DFT results

Formula & Symmetry & System & Method & Remark & Result \\
\hline
fluorinated m-HfO2(-111) at a coverage of 18.3 F atoms nm⁻² & - & surface Hf atom (bonded to 3 O and 4 F, and to F of the adsorbate; 2.1 Å below the adsorbate-free surface's top heavy atom) beside intact adsorbed HF, coverage 0.76 per nm² & PBEsol ΔSCF on r²SCAN+rVV10 geometries & its lab check passed, but had no case like this; the surface is metastable, as it has a lower form; a bond of the surface opens; less sure for a transition metal in a compound & Hf 4f7/2 binding energy shift relative to the substrate peak 1.05 eV \\
Zn2SnO4 (P4122) with 6.25% of the Zn sites occupied by Ge (1.5×10²¹ cm⁻³) & - & periodic array of neutral dopants, site beside 4 O, at the undoped r2SCAN lattice, site symmetry 2, no spin-orbit coupling & HSE06 on r²SCAN geometries & not checked against measurements & theoretical band gap Eg of the undoped host 3.226 eV \\
AlN(0001) with a 3:4 ratio of adsorbed F to top-layer Al & - & surface Al atom (bonded to F and 3 N; 1.7 Å below the adsorbate-free surface's top heavy atom) beside intact adsorbed NH3, coverage 1.00 per nm² & r²SCAN ΔSCF on r²SCAN+rVV10 geometries & its lab check passed, but had no case like this; the slab has an unscreened polarization field; a bond of the surface opens & ΔBE_final(Al 2p3/2) vs. substrate peak 0.41 eV \\
clean Mo(110) & - & band of the O-C stretch of CH bonded to two C and O (mixed with the C-C stretch of CH3 bonded to C; one mode per cell) at the reacting site after the step AlMe2(OiPr) → AlMe(OiPr)* + Me*, 1.1 nm² cell & r²SCAN+rVV10 & not checked against measurements; the product may have lower forms & IR intensity per cell with the field normal to the surface 15 km/mol \\
β-Si3N4 & - & complex formed by a substitutional hafnium impurity at the silicon site and a vacant nitrogen site (HfSi–VN), charge 0, spin 1/2, on the N site with 3 Si at a mean 1.73 Å, about Cs symmetry, nucleus: Hf with 4 N at 2.01 to 2.74 Å, part of the defect and with the most spin & DD-PBE0 on HSE06 geometries & hardly checked against measurements for such a metal; the orbital term is left out, and may be large; the isotropic part lacks core polarization & Hf-177 isotropic HFCC -4.99 MHz; ¹⁷⁷Hf anisotropic hyperfine parameter b (A∥ = a + 2b) 12.8 MHz \\
GeSe in the amorphous state & - & reaction Ge-Se + H2 → Ge-H + H-Se of one molecule with one Ge-Se bond, at one 2.48 Å bond picked for a low transition state, with the attacked Ge bonded to 2 Se and 2 Ge, and the leaving Se to 2 Ge at an angle of 86° to the bond & r²SCAN+rVV10 & this method missed its lab check on reaction energies; a learned potential made the glass; other bonds change too & ΔG of reaction at 25 °C, 1 bar per gas 0.79 eV; ΔG of reaction at 400 °C, 1 bar per gas 1.24 eV; ΔG of reaction at 900 °C, 1 bar per gas 1.83 eV \\
CoCp(CO)2 adsorbed on Co/Si-terminated CoSi(100) precovered with 14.1 Si per nm² & - & 1.56 nm² cell & r²SCAN+rVV10//rev-vdW-DF2 & the same calculation in rev-vdW-DF2 missed its lab check on clean surfaces; the surface itself rearranges; the slab's lower magnetic state isn't used & adsorption energy E_ads (negative = bound) -1.39 eV; E_ads − E_ads(clean surface), positive if weaker 1.11 eV \\
non-crystalline InGaZnO4 bearing 6.9 surface OH groups per nm² & - & reaction O-H* + HfCp(NMe2)3 → O-Hf(C5H5)(NMe2)2* + HNMe2 (first ligand exchange), 1.16 nm² cell & transition-state theory on rev-vdW-DF2//r²SCAN+rVV10 & r2SCAN+rVV10 missed its lab check on barriers; a barrierless path may exist; a higher saddle may lie on the way; one patch of a glass that a learned potential made & log10 k for the surface reaction of the adsorbed reactant (k in s⁻¹, 100 °C) -3.8; log10 k for the surface reaction of the adsorbed reactant (k in s⁻¹, 200 °C) -0.6; log10 k for the surface reaction of the adsorbed reactant (k in s⁻¹, 300 °C) 1.4; log10 k for the surface reaction of the adsorbed reactant (k in s⁻¹, 400 °C) 2.8 \\
TaB2 & P6/mmm & substitutional lanthanum impurity at the tantalum site (LaTa) & DFT-r2SCAN & - & La Bader charge 1.13 e; local magnetic moment on La 0 μ_B; Ω_rel 13.2 Å^3; minimum La-B distance 2.53 Å; minimum La-Ta distance 3.13 Å \\
amorphous Ga-Zn-O with Ga:Zn = 1:5 & - & Zn atom (bonded to 4 O; 3.33 Å from the defect) at an O vacancy (charge +2; the missing O was bonded to 2 Ga and 1 Zn; nearest metals Ga at 1.9 Å, Zn at 2.2 Å, Zn at 3.3 Å, Zn at 3.5 Å and Zn at 3.5 Å) & HSE06 on r²SCAN geometries & such values missed their lab check; a learned potential made the glass; includes a lasting rearrangement of the glass & nuclear quadrupole coupling constant C_Q of ⁶⁷Zn 11.8 MHz \\
BPSG with an atomic ratio B:P:Si = 3:2:14 (modeled as Si28B6P4O75) & - & reaction Si-O + CH3OH → Si-OCH3 + H-O of one molecule with one Si-O bond, at one 1.6 Å bond picked as typical, with the attacked Si bonded to 4 O, and the leaving O to 2 Si at an angle of 138° to the bond, in the product & r²SCAN+rVV10 & the glass is a bond-switching model & distance between the attacked Si and the leaving O 3.41 Å; interatomic distance from the attacked Si center to the O of the reacting molecule 1.62 Å; distance between the attacking molecule's oxygen and the transferring hydrogen 2.94 Å; distance of the transferred hydrogen atom from the leaving oxygen atom 0.98 Å \\
an Al vacancy near the interface of pseudomorphic Al0.25Ga0.75N on GaN(0001) & - & 1.6 Å into the Al0.25Ga0.75N from interface 1, the Ga face, (0001), of GaN against Al0.25Ga0.75N, at a site bonded to 4 N & TASK & one site in one model; a metastable level in HSE06; the defect moves or rebonds away from this site; the same calculation in HSE06 missed its lab check & defect transition level (+3/+2) above EV of GaN 0.67 eV \\